Computed values

Al2PAs (space group Pca21)
functional: PET-OMat-S (machine-learned potential)
minimum optical phonon frequency ω_min at the Γ point (imaginary modes negative): 97.78 cm⁻¹